decomposition of chemisorbed or physisorbed CHCCHCCH to surface-bound CHCCHCC and H on Al/Ir-terminated IrAl(110) by r²SCAN+rVV10//rev-vdW-DF2 (remark: not checked against measurements) => reaction energy for separately adsorbed reactants and products 0.01 eV
step in which adsorbed CH3CO and adsorbed O react to give adsorbed CH2CO and adsorbed OH on Mo(110) by RPBE//rev-vdW-DF2 (remark: not checked against measurements) => reaction energy for separately adsorbed reactants and products 0.99 eV
amorphous SiO2 with 4.1 OH per nm², reaction O-H* + O-SiH2(NHtBu)* → (O)2SiH2* + tBuNH2 (later ligand exchange; following O-H* + SiH2(NHtBu)2 → O-SiH2(NHtBu)* + tBuNH2; the grafted Si is bonded to one O of the surface), 1.45 nm² cell by HSE06-D3(BJ)//r²SCAN+rVV10 (remark: not checked against measurements; one patch of a glass that a learned potential made) => reaction energy to the separated products at the best site found 0.39 eV
fragmentation of adsorbed Al(C2H5)2F into Al(C2H5)F and C2H5 adspecies on Al-terminated RuAl(100) by RPBE//rev-vdW-DF2 (remark: this method puts whole depositions too far uphill) => reaction energy for separately adsorbed reactants and products 0.24 eV
decomposition of surface-bound CH3NC(CH3)NCH to surface-bound CH3NC(CH3)NC and hydrogen adatom on Ni(111) by RPBE//rev-vdW-DF2 (remark: not checked against measurements) => reaction energy for separately adsorbed reactants and products -0.53 eV
amorphous Si3N4 with 4.3 NH2 and 4.3 NH per nm², carrying the product of Mo(C6H6)2 → Mo(C6H6)* + C6H6, reaction Mo(C6H6)* + H2 → MoH(C6H6·H)*, in-plane cell area 1.16 nm² by r²SCAN+rVV10 (remark: not checked against measurements; its edge-sharing tetrahedra may be unusually reactive; its electronic state is in doubt; one patch of a glass that a learned potential made; the precursor's own reaction is doubtful; the slab has a lower form) => ΔE_rxn (separated reactants → adsorbed products, surface annealed) 0.05 eV
Ir(111) clean surface, reaction MoO2Cl* → MoO2* + Cl* (further dissociation; following MoO2Cl2 → MoO2Cl* + Cl*; the grafted Mo is bonded to three Ir of the surface), in-plane supercell area 1.02 nm² by rev-vdW-DF2//r²SCAN+rVV10 (remark: not checked against measurements) => energy of the products relative to the reactants 0.46 eV, ΔE_r to the product at the lowest-energy site found 0.40 eV
OH-terminated amorphous Al2O3 (7.2 OH nm⁻²), reaction [C2H3O2]* + AlMe3 → Me* + [C2H3O2]AlMe2* (AlMe3 = trimethylaluminium) at a full inhibitor layer of acetic acid (bound by AcOH + OH* → C2H3O2* + H2O; 5.4 per nm²), less one molecule per cell,, in-plane cell area 1.11 nm² by r²SCAN+rVV10 (remark: not checked against measurements; a chelated product may be lower; one patch of a glass that a learned potential made; other bonds change too; the reference layer relaxed to a lower form; the slab has a lower form) => final-state energy with products adsorbed, relative to reactants at infinite separation -0.40 eV
Cu(111) with a terrace I coverage of 1.1 nm⁻², etch step *Cu + *I → CuI(g) (the Cu is an adatom, and takes I from the terrace), 0.88 nm² slab cell by rev-vdW-DF2//r²SCAN+rVV10 (remark: not checked against measurements) => reaction energy to the separated products 2.50 eV, energy change of the surface reaction up to the adsorbed products, without desorption -0.08 eV, E_des(product) 2.58 eV
decomposition of chemisorbed or physisorbed SiH3N(CH3)2 to surface-bound SiH2N(CH3)2 and H on Co/Si-terminated CoSi(100) by rev-vdW-DF2 (remark: not checked against measurements) => reaction energy for separately adsorbed reactants and products -0.26 eV
the reaction HCN* → CN* + H* on N/Ti-terminated TiN(100) by rev-vdW-DF2 (remark: not checked against measurements) => reaction energy for separately adsorbed reactants and products 0.01 eV
amorphous HfO2 with 6.7 OH per nm², reaction EtI → I* + C2H5* (EtI = iodoethane), 1.19 nm² cell by optB88-vdW//r²SCAN+rVV10 (remark: not checked against measurements; one patch of a glass that a learned potential made) => final-state energy with products adsorbed, relative to reactants at infinite separation -1.27 eV